compound & space group & case & theory & electron affinity [eV] \\
\hline
Y$_2$CI$_2$ & R$\bar{3}$m & two-dimensional (2D) nanosheet, 1 layer & vdW-DF2 & 4.79 \\
Lu$_2$S$_2$Te(010) surface & Immm & 13.1 Å film & PBEsol & 3.75 \\
SnBiSbTe4 & - & sheet & LDA & 4.54 \\
Na$_4$GaI$_5$(100) surface & C2/m & 6.6 Å film & MS1 & 2.23 \\
ErCrO3 & Pnma & (100) surface, 5.5 Å film & SCAN+rVV10 & 3.62 \\
LaBrI2 & Cmcm & sheet, 2 layers & rMS-RPBEl & 3.47 \\
Sr$_2$ScBiO$_6$(010) surface & P2$_1$/c & 11.6 Å film & HSE06 & 4.08 \\
ordered CuIn$_{0.5}$Al$_{0.5}$Te$_2$(100) surface & I$\bar{4}$ & 6.1 Å film & r2SCAN+D4 & 4.01 \\
In2TeSe & P-3m1 & sheet, 2 layers & HSE06+D3(BJ) & 4.37 \\
ordered Mg$_{0.5}$Cd$_{0.5}$S(010) surface & Pmmn & 13.2 Å film & r²SCAN & 3.80 \\
RbK4F5 & - & (110) film, about 11 Å thick ({321} on the underlying cubic axes) & HISS & 0.72 \\
ordered Cd$_{0.25}$Zn$_{0.75}$Se$_{0.5}$Te$_{0.5}$(010) surface & Cm & 8.4 Å film & r²SCAN & 3.56 \\